DFT results

[DFT-PBEsol] In2AuSb (F-43m), lattice fixed to that of Li2AuSb: D(E) averaged from about 0.2 eV below to about 0.2 eV above E_F = 0.434 states/eV per atom, ⟨v_F⟩ = 9.308 10⁵ m/s
[DFT-PBEsol] fcc nickel: θ_D from elastic constants = 514.1 K [measured: Debye temperature 390 K (295 K)]
[DFT-r2SCAN] YRe2 (P63/mmc): D(E) averaged from about 0.4 eV below to about 0.4 eV above E_F = 0.681 states/eV per atom
[DFT-r2SCAN] LaYGeI2, free-standing 2D crystal, +0.75% equibiaxial in-plane strain (remark: doubtful): valence band maximum below the vacuum level = 5.1 eV
[PET-MAD-S 1.6 (machine-learned potential)] HfZr3S8 (P-4m2), external pressure of 6 GPa: volume = 20 Å³ per atom
[DFT-PBEsol] TiWO5 (Pmc21), sheared by +0.75% between the [001] and [010] axes (remark: doubtful: the cell may not be fully relaxed): theoretical E_g (direct) = 0.869 eV
[DFT-r2SCAN] Pt2Si (Pnma), on the lattice of Co2Si: D(E) averaged from about 0.4 eV below to about 0.4 eV above E_F = 0.251 states/eV per atom
[DFT-PBE] magnesium germanium nitride (MgGeN2) (P21/c), -1% isotropic strain within the (010) plane: volume = 13 Å³ per atom